First-principles data

r2SCAN+rVV10 predicts that cesium hexafluorophosphate (Fm-3m) has a calculated band gap E_g of 7.96 eV.

In experiments on ZrO2 (phase not stated), the band gap is 5.8 eV. DFT-HSE06 predicts that ferroelectric orthorhombic zirconium dioxide has a calculated band gap E_g of 5.50 eV.

DFT-HSE06 gives CdNa2GeO4 (Pc) a calculated band gap E_g of 3.88 eV.

DFT-r2SCAN predicts that disodium chromate (Cmcm) has a calculated band gap E_g of 3.12 eV.

DFT-HSE06 gives Ti2CO2 (R-3m) a calculated band gap E_g of 0.97 eV.

DFT-HSE06 gives PaNa2F7 (C2/c) a calculated band gap E_g of 6.45 eV.

DFT-HSE06 predicts that NaLu2HF6 (C2/m) has a calculated band gap E_g of 6.63 eV.

DFT-r2SCAN gives InCoMn2 (Imm2) a calculated band gap E_g of 0.00 eV.

DFT-HSE06 gives PdTl2F4 (P4/mmm) a calculated band gap E_g of 3.16 eV.

DFT-HSE06 predicts that ScAgSe2 (R-3m) has a calculated band gap E_g of 1.90 eV.

DFT-HSE06 predicts that ThAlNaO4 (I4mm) has a calculated band gap E_g of 4.49 eV.

DFT-HSE06 predicts that Pb5(AsO4)3Cl (P63/m) has a calculated band gap E_g of 4.26 eV.

DFT-r2SCAN predicts that magnesium zirconate (R-3) has a calculated band gap E_g of 5.10 eV.

DFT-HSE06 gives Al2MgGeO6 (R3) a calculated band gap E_g of 6.42 eV.

DFT-HSE06 gives LiTmF4 (I41/a) (remark: 4f levels left out) a calculated band gap E_g of 10.46 eV.

DFT-HSE06 gives Tl4OBr2 (C2/m) a calculated band gap E_g of 0.76 eV.